Al2AsSb (C2/m), Si substituting for Sb, 1 in 18 | r2SCAN | DOS within ~0.4 eV of E_F: 0.334 states/eV per atom
Al3Ru2 (I4/mmm), substitutional Au on the Ru site (AuRu), substitution level 1/18 | r2SCAN | DOS within ~0.4 eV of E_F: 0.237 states/eV per atom
ordered Mg0.5Zn0.5TiPd2 (R-3m) | r2SCAN+SOC | DOS within ~0.4 eV of E_F: 0.772 states/eV per atom
I6NbRb2 (Fm-3m) | r2SCAN+rVV10 | DOS within ~0.4 eV of E_F: 0.764 states/eV per atom